Computed values

Task: estimate the PET-OMAD-S+D3(BJ) (machine-learned potential) result for a 2D slab of bismuth sulphide [R3̄m] (thickness of 2 layers).
Answer: cleavage energy 0.57 J/m2

Q: What does r2SCAN meta-GGA give for a SrCaOsH₆(110) slab [F4̄3m] (7.8 Å thin film)?
A: The electron affinity is 1.99 eV.

Q: What does r2SCAN meta-GGA give for the (100) surface of chalcostibite CuSbS2 [Pnma] (12.0 Å film)?
A: The surface energy is 0.48 J/m2.

Q: What does DFT-LDA give for a monoclinic cobalt monogermanide(100) slab [C2/m] (11.6 Å thin film)?
A: The work function is 4.30 eV.

Task: estimate the MACE-MPA-0 (machine-learned potential) result for a neutral interstitial H atom in ordered Sn₀.₅Si₄.₅C [Cm] (36-atom supercell, elemental reference states).
Answer: formation energy -0.05 eV

Task: estimate the PET-OMat-S (machine-learned potential) result for ordered ZnSe₀.₂Te₀.₈ [Imm2].
Answer: bulk modulus 44 GPa

Task: estimate the GGA-PBE result for a 2D slab of epsilon-gallium monotelluride (1-layer-thick film).
Answer: electron affinity 3.81 eV

Task: estimate the AM05 result for a C11b tungsten silicide(101) slab (14.9 Å thin film).
Answer: density of states within about 0.2 eV of the Fermi level 0.371 states/eV per atom